monoclinic ZrO₂, O self-interstitial (Oᵢ), charge -1, spin 1/2, about C1 symmetry, nucleus: Zr with 8 O at 2.06 to 2.37 Å, 2.36 Å from the atom with the most spin by r2SCAN on HSE06 geometries (remark: this charge is never the stable one) => quadrupole coupling eQVzz/h of ⁹¹Zr -32.8 MHz, net spin on the atom (in its Voronoi cell) -0.005 electrons